Ag2Mg7Cd4I18Br6 (P312), temperature: 300; self-consistent phonons (a learned potential corrected by PBEsol, on DFT's structure as the potential relaxed it when warm); lowest static phonon frequency in the superlattice at 300 K (SCPH, PBEsol-corrected potential): 10 cm^-1; static frequency ω of the lowest-lying unit-cell-doubling phonon at T = 300 K by SCPH on a PBEsol-corrected potential: 10 cm^-1; static frequency of the lowest zone-center optical phonon at 300 K (SCPH, PBEsol-corrected potential): 13 cm^-1; lowest static ω_opt(Γ) if that mode is polar (SCPH, 300 K, PBEsol-corrected potential): 13 cm^-1; 300 K anharmonicity metric σ including thermal and zero-point fluctuations (SCPH, machine-learned force field corrected to PBEsol): 0.40; vibrational Helmholtz free energy F_vib at T = 300 K from SCPH calculations with a PBEsol-corrected interatomic potential: -68.1 meV per atom